trigonal Zn₃S₂Se in No. 156, neutral Se monovacancy (site 2 of 2), 36 atoms per supercell, pure elements as reference | PET-MAD-S 1.6 (machine-learned potential) | formation enthalpy 3.84 eV
trigonal AlGa₂InAs₄ in No. 156, neutral As monovacancy (next to 3 Ga and 1 In), 32 atoms per supercell, pure elements as reference | PET-OMat-S (machine-learned potential) | formation enthalpy 2.60 eV
hexagonal MoW₂NbS₈ in No. 187, neutral S monovacancy (site 3 of 4), 36 atoms per supercell, pure elements as reference | SevenNet-l3i5 (machine-learned potential) (remark: doubtful: it includes the strain energy of another functional's geometry) | formation enthalpy 2.64 eV
InZr₂C MAX phase, neutral Zr self-interstitial, 32 atoms per supercell, pure elements as reference | DFT-PBE (remark: doubtful: it includes the strain energy of another functional's geometry) | formation enthalpy 4.71 eV
A15 GaMo₃, neutral Mo on the Ga site, Ga-rich case, periodic cell with 32 atoms | PET-OMat-S (machine-learned potential) | formation enthalpy 1.00 eV
Pt3TeS3Se2 in Cm, neutral S-on-Pt antisite (next to 3 S, 1 Se and 2 Te), 27-atom cell, from the pure elements | PBE+D3(BJ) | formation enthalpy 1.72 eV
stannite Cu2ZnGeS4 in I-42m, neutral Ge vacancy, 32-atom cell, from the pure elements | DFT-PBEsol | formation enthalpy 3.32 eV
cotunnite-type calcium hydride, neutral O interstitial, H-rich case, periodic cell with 48 atoms | DFT (LDA) (remark: doubtful: it includes the strain energy of another functional's geometry) | formation enthalpy -4.32 eV